DFT results

bare (111)-oriented copper surface, O atom (in C4CoO4; bonded to C; O-C 1.14 Å; one of 2 alike) of reacted Co2(CO)8 (split into 2 × C4CoO4 (on Cu)), adsorption density 1.14 nm⁻²
functional: r2SCAN+rVV10
remark: other products may be lower
height above the adsorbate-free surface's top heavy atom: 5.1 Å